First-principles data

monoclinic CdPbS2Se2Sn2 (space group C2/m) by MS-PBEl (remark: doubtful: the cell and its end members may not have kept one structure) → energy of mixing ΔE_mix (reference states: PbCdSn2Se4 and PbCdSn2S4, both in space group C2/m) 3.737 meV atom⁻¹